DFT results

formula  symmetry  theory  result
Y2Pt4SnSi3  P-4m2  DFT (r2SCAN)  Vzz(Y) 4.04 ×10²¹ V/m²; EFG asymmetry parameter η at the Y site 0.09; Vzz(Sn) -12.3 ×10²¹ V/m²; EFG asymmetry parameter η at the Sn site 0.00
C24H20BNa  I-42m  r2SCAN+rVV10  Vzz(Na) -0.73 ×10²¹ V/m²; EFG asymmetry parameter η at the Na site 0.00; Na NQCC (absolute value) 1.84 MHz; highest NQR transition frequency for Na 0.921 MHz; Vzz(B) 0.089 ×10²¹ V/m²; EFG asymmetry parameter η at the B site 0.00